Calculated properties

| compound | symmetry | system | theory | remark | result |
|---|---|---|---|---|---|
| H abstraction from HCOOH* to give COOH* and H* on Ru(10$\bar{1}$5) bearing 1.8 PhEt per nm² | - | 1.69 nm² cell, PhEt: ethylbenzene | rev-vdW-DF2 | the saddle is mainly another motion than the bond's breaking | transition-state C–H bond length for the bond being broken 1.16 Å; magnitude of the imaginary frequency at the transition state in the rigid-slab approximation 158 cm⁻¹; net charge on the adsorbate at the saddle point (Bader partitioning) -0.56 e; ΔZPE‡ (forward) -0.05 eV |
| Ge(100)-(2×1), with one SH and one H on each dimer, and every SH on the same side of the row | - | band of the S-H stretch of SH bonded to Ge (one mode per cell) at the reacting site before the step S-H* + HfCl4 → S-HfCl3* + HCl, 1.3 nm² cell | PBEsol | not checked against measurements; rough, from few k-points | I$_{IR}$ per cell (in-plane, x + y) 39 km/mol |
| corundum (Al$_2$O$_3$) | - | complex formed by a vacant O site and a Hf substitutional on Al (VO–HfAl), charge -2, spin 1/2, about C1 symmetry, nucleus: O with 4 Al at 1.86 to 2.03 Å, 3.39 Å from the atom with the most spin | r2SCAN on HSE06 geometries | - | ¹⁷O quadrupolar coupling constant C$_Q$ 1.87 MHz; N↑ − N↓ in the atom's Voronoi cell 0.040 electrons |
| gaseous Pb(OH)3 | - | name: trihydroxolead | G0W0@ωB97X-D3(BJ)//ωB97X-D3(BJ) | not checked against measurements | ionization energy of occupied level 13, counted from the highest, degenerate levels grouped 30.3 eV |
| HF$_2$⁻ + NH$_4$⁺ cleavage of GeH$_3$-H at its Ge-H bond in water | - | direct reaction with 1 M pre-associated etchant without forming an adduct, 3 extra explicit solvent waters | ωB97M-V/SMD//B3LYP-D4 | this method missed its lab check; ωB97M-V's barriers for Ge and SiGe are far above those from measured etch rates | maximum Gibbs energy rise from the reactants or any minimum to a later transition state at 25 °C 127.5 kJ/mol; common logarithm of the transition-state theory (TST) rate per bond per second with 1 molar pre-associated etchant at 25 °C -9.5 |
| wurtzite AlN | - | complex formed by a vacant N site and a Si substitutional on Al (VN–SiAl), charge -3, spin 1/2, about Cs symmetry, nucleus: N with 3 Al at 1.80 to 1.82 Å, 2.66 Å from the atom with the most spin, mean of 2 alike | HSE06 | the sign means little, as η is near 1 | C$_Q$(¹⁴N) 0.24 MHz; asymmetry parameter of the electric-field-gradient (EFG) tensor 0.98 |
| amorphous In2O3 | - | In atom (bonded to 5 O; to 6 O without the defect; 2.29 Å from the defect) at an O vacancy holding two H (charge 0; as two H on metals; the missing O was bonded to 3 In; nearest metals In at 2.2 Å, In at 2.3 Å, In at 2.4 Å, In at 3.2 Å and In at 3.2 Å) | r2SCAN | not checked against measurements; a learned potential made the glass; with the core hole its sign may differ | initial-state In 1s binding energy relative to the average for indium in the defect-free film 0.35 eV; In 1s binding energy shift in the initial-state approximation, relative to the same atom without the defect 0.55 eV |
| amorphous GaZnO_x (Ga/Zn = 1/2) | - | O atom (bonded to 4 Zn; 2.82 Å from the defect) at an O vacancy holding two H (charge 0; as two H on metals; the missing O was bonded to 1 Ga and 3 Zn; nearest metals Ga at 1.7 Å, Zn at 2.2 Å, Zn at 2.4 Å, Zn at 2.5 Å and Zn at 3.3 Å) | r2SCAN | such values missed their lab check; a learned potential made the glass; includes a lasting rearrangement of the glass | ¹⁷O quadrupole coupling C_Q (eQV_zz/h) -2.03 MHz; EFG tensor asymmetry 0.75 |
| low-cristobalite SiO$_2$ (101) facet terminated by single silanols at 4.9/nm² | - | Cl atom (in Cl2H2O2W; bonded to W) of the adsorbed product of the step O-WCl3(OH)* + H2O → O-WCl2(OH)2* + HCl (earlier: WCl5 binds at O-H and loses Cl as HCl, then H2O replaces the grafted group's Cl with OH, releasing HCl), coverage 0.61 × 10¹⁴ cm⁻² | r2SCAN on r2SCAN+rVV10 geometries | the product may have lower forms | atoms-in-molecules (AIM) charge on Cl in the ground state -0.47 e; Q$_{Bader}$ of Cl (final state, incl. core-hole charge) 0.13 e; number of electrons gained by the adsorbate on core-hole formation from Bader analysis, which overestimates the charge transfer 0.20 |
| the reaction Rh(CH2CHCH2)(CO)2* → Rh(CH2CHCH2)(CO)* + CO* on Si-terminated MnP-type RhSi(011) (axes b < a < c) precovered with 20.2 Rh per nm² | - | 1.58 nm² cell | harmonic transition-state theory on RPBE//rev-vdW-DF2 | an adsorbed state may be short-lived; it may split as it lands; the surface itself rearranges; may be too fast, as any rise to the separated fragments isn't counted | log₁₀ of the forward rate constant k$_f$ (s⁻¹) at 200 °C 13.0; log₁₀ of the forward rate constant k$_f$ (s⁻¹) at 300 °C 13.1; log₁₀ of the forward rate constant k$_f$ (s⁻¹) at 400 °C 13.1 |
| Pd$_2$Si | P$\bar{6}$2m | vacancy-mediated Al diffusion, occupying the Pd lattice site, associated with a missing Pd atom | r2SCAN | - | Bader charge of Al in the lowest-energy configuration 1.94 e; magnetic moment of Al in the lowest-energy state 0 μ_B; relaxation volume Ω$_{rel}$ of the lowest-energy state -0.3 Å3; shortest Al-Pd distance in the lowest-energy state 2.62 Å; shortest Al-Si distance in the lowest-energy state 2.72 Å |
| amorphous InGaZnO_x (In/Ga/Zn molar ratio 3/2/1) | - | O atom (bonded to 3 In and 1 Zn at 2.04 to 2.22 Å), pristine, quenched model 7 | r2SCAN | such values missed their lab check; a learned potential made the glass | ¹⁷O quadrupole coupling C_Q (eQV_zz/h) 3.48 MHz; EFG tensor asymmetry 0.80 |
| nucleophilic cleavage by F⁻ of the Si–N bond in the SiF3-NHSi(OH)3 cluster model of Si3N4 in aqueous media | - | explicit solvation by 3 further H2O, 1 mol dm⁻³ etchant, by an associative mechanism | r2SCAN-D4/SMD//B3LYP-D4 | this method missed its lab check | ΔG(separated reactants → adduct IM3) at 25 °C -64.6 kJ/mol; ΔG(TS4) vs. separated reactants (Si–N cleavage, 25 °C) -47.5 kJ/mol; relative free energy of the product complex (PC) at 25 °C, with the sum of the isolated reactants set to zero -64.8 kJ/mol |
| CH$_3$NC(CH$_3$)NCH$_2$ surface species on a Ni$_2$Al$_3$(10$\bar{1}$1) slab with aluminum termination | - | - | rev-vdW-DF2 | - | closest C(ads)–Al(surf) contact 2.06 Å; closest N(ads)–Al(surf) contact 1.95 Å; maximum C-N bond length within the adsorbate 1.47 Å; C–C bond length in the adsorbate 1.50 Å |
| transition structure for formation of SiBr(CH$_3$)$_3$ and Al(CH$_3$)$_2$Br via gas-phase ligand exchange of SiBr$_2$(CH$_3$)$_2$ with Al(CH$_3$)$_3$ | - | singlet reaction channel | ωB97X-D3(BJ) | - | interatomic distance R(Al-Br) of the incipient bond 2.38 Å; MBO of the forming Al–Br bond 0.68 |
| Si interstitial defect near the interface between SiO$_2$ and the underlying Si$_3$N$_4$ | - | a-Si$_3$N$_4$ at 6.6 Å from interface 2, charge state +4: 4 N, charge state -2: 1 H + 2 N + 1 Si | HISS | one site in one model; a metastable level in HSE06; includes a wider rearrangement of the stack; the defect moves or rebonds away from this site; not converged with the cell's size; its depth differs with its charge; the same calculation in HSE06 missed its lab check | E(0/-1) − E$_V$, with E$_V$ of amorphous Si$_3$N$_4$ 4.09 eV; E(-1/-2) − E$_V$, with E$_V$ of amorphous Si$_3$N$_4$ 3.58 eV |
| rutile SnO$_2$ | - | Tc substitutional on Sn (TcSn), charge 0, spin 3/2, about D2h symmetry, nucleus: Tc with 6 O at 2.02 to 2.03 Å, part of the defect and with the most spin | PBEsol on HSE06 geometries | - | N↑ − N↓ in the atom's Voronoi cell 2.257 electrons |
| abstraction reaction ScBr$_3$ + CH$_3$ → ScBr$_2$ + CH$_3$Br in the gas phase | - | - | ωB97X-D3(BJ) | - | d(C–Br) of the new bond in the second product 1.93 Å; Mayer bond order between the newly bonded C and Br atoms in the second product 1.00; Hirshfeld charge of the carbon atom in the second product -0.10 e |
| vitreous InGaZnO$_4$ | - | one Ar atom, site of lowest insertion energy in one supercell, nearest atom of the unperturbed glass 2.29 Å from its center, tightest contact Ar–Zn 2.83 Å, thermal motion neglected | r2SCAN+rVV10 | a learned potential made the glass; bonds of the glass change | QTAIM charge of Ar -0.03 e; largest single-atom displacement of the glass network 2.09 Å; energy cost of deforming the glass 0.39 eV; residual E$_{strain}$ (gas removed) 0.29 eV |
| N diffusion along the coincidence interface of W(001) with TiN(001) | - | 8:9 coincidence cell, rotation angle 45°, TiN strained by -0.2% and -0.2% | r2SCAN | this method missed its lab check; an idealized interface; metastable, as the host can rebuild around the defect | sum of migration energy along [010] and any defect formation energy 2.48 eV; sum of migration energy along [$\bar{1}$00] and any defect formation energy 2.48 eV; activation energy difference relative to bulk diffusion, along the easiest direction 1.66 eV; minimum Q$_{gb}$ plus segregation energy, relative to lattice diffusion -1.73 eV |
| orthorhombic Sb$_2$Se$_3$ | - | B interstitial ($\mathrm{B_{i}}$) | G0W0@r2SCAN + r2SCAN+rVV10 relaxation energies | a lower state may be missing; not converged with the cell's size; not checked against measurements | ε(3+/+) − E$_v$ 0.45 eV |
| hydroxylated monoclinic ZrO$_2$($\bar{1}$11) slab carrying 4.5 bridging OH groups per square nanometer | - | band of the Zr-O stretch of OH bonded to Zr (one mode per cell) at the reacting site after the step O-HfCl3* + H2O → O-HfCl2(OH)* + HCl (earlier: HfCl4 binds at O-H and loses Cl as HCl), A$_{cell}$ = 1.3 nm² | PBEsol | not checked against measurements; the product may have lower forms; less sure, as it couples to atoms that were held; rough, from few k-points | I$_{IR}$ per cell (in-plane, x + y) 82 km/mol |
| isolated AlN(10$\bar{1}$0) slab of 6 cation planes built from the P6_3mc wurtzite phase | - | 3×2 cell, bare, 1 La_Al per 92 Å² cell, dopants in the second cation layer | PBEsol on r2SCAN+rVV10 geometries | the same calculation in r2SCAN+rVV10 missed its lab check | ΔE$_{seg}$ referenced to the film's central layers (negative if exothermic) -0.720 eV per La |
| N dangling bond (backed by two Si) with O in place of the N near the interface of Si$_3$N$_4$ on the polar faces of GaN | - | 2.7 Å into amorphous Si$_3$N$_4$ from interface 1 (Ga face, (0001), of GaN) | r2SCAN | one site in one model; shallow levels aren't counted | charge state stable throughout the band gap of GaN 0.00 e |
| cleavage of the Sn–O bond by aqueous HF$_2$⁻ in the SnF$_3$-OSn(OH)$_3$ cluster model of SnO$_2$ | - | 3 additional explicit waters, etchant concentration 1 mol/L, via initial coordination of the entering group to the metal | ωB97M-V/C-PCM//B3LYP-D4 | this method missed its lab check; the metal has fewer neighbors than in many solids, so may react far more easily than its film; the metal may hold too few waters; ωB97M-V's barriers on metals are below measured ones; forms with a further bridge, which can be much lower, were left out | maximum Gibbs energy rise from the reactants or any minimum to a later transition state at 25 °C 80.1 kJ/mol; log10 of the per-bond transition state theory rate in s⁻¹ at 25 °C in 1 M etchant -1.2 |
| vapor-phase ligand metathesis of ZrF$_4$ with BCl$_3$ giving ZrClF$_3$ and BCl$_2$F | - | - | PW6B95-D3(BJ)//ωB97X-D3(BJ) | not checked against measurements | 298 K reaction enthalpy -39.6 kJ/mol |
| the aqueous equilibrium [Cr(C3H4N2)(H2O)5]³⁺ + C3H4N2 ⇌ [Cr(C3H4N2)2(H2O)4]³⁺ + H2O | - | ligand, in any protonation state: pyrazole | PBE0-D3(BJ)/SMD//B3LYP-D4 with 12 explicit outer waters | the same calculation in ωB97M-V/SMD missed its lab check; the method's mean absolute error on like measurements is 3.3 log units | log10 of the stability constant at 25 °C 4.0 |
| β-Ga2O3 | C2/m | Ca on Ga's site next to Zr on Ga's site, charge +1, spin 1/2, on the Ga site with 6 O at a mean 2.00 Å and the Ga site with 6 O at a mean 2.00 Å, about C1 symmetry, nucleus: Ga with 6 O at 1.94 to 2.08 Å, 4.35 Å from the atom with the most spin | PBEsol on HSE06 geometries | - | ⁶⁹Ga quadrupolar coupling constant C$_Q$ 11.6 MHz; N↑ − N↓ in the atom's Voronoi cell 0.000 electrons |
| Hf interstitial in a-Ru$_{46}$W$_{28}$N$_{26}$ | - | relaxation started from the biggest holes in the network, averaged over sites | RPBE on r2SCAN geometries | the same calculation in r2SCAN missed its lab check; a learned potential made the glass; single hops understate the barrier to diffusion | lowest hopping barrier (single jump) 1.60 eV; transition-state solution energy for the easiest hop, relative to bulk hafnium 0.02 eV |
| paraguanajuatite (Bi$_2$Se$_3$) | - | Sn substitutional on Se (SnSe), at the 6c position, 3 × Bi at ⟨d⟩ = 2.85 Å | DD-RSH-CAM | spin-orbit coupling matters here, and is left out; a less sure level; may be too deep; this method missed its lab check | ε(4+/3+) − E$_v$ 0.49 eV; E$_c$ − ε(4+/3+) 0.25 eV |
| *CH$_3$CHCH → *CH$_3$CCH + *H over Rh(100) | - | - | optB88-vdW//rev-vdW-DF2 | the same calculation in rev-vdW-DF2 missed its lab check | activation barrier relative to the adsorbed reactant 0.10 eV |
| amorphous In-Zn oxide (In:Zn = 2:1) | - | O atom (bonded to 3 In and 1 Zn; 3.73 Å from the defect) at interstitial H (charge -1; as a hydroxyl; nearest metals In at 2.5 Å, Zn at 2.5 Å, In at 2.6 Å, In at 2.7 Å and In at 3.0 Å) | LAK on r2SCAN geometries | such values missed their lab check; a learned potential made the glass; it may ionize in a larger cell; metals trap two of the electrons, and in HSE06 such forms are almost never as stable as charge +1 | ¹⁷O quadrupole coupling C_Q (eQV_zz/h) 2.32 MHz |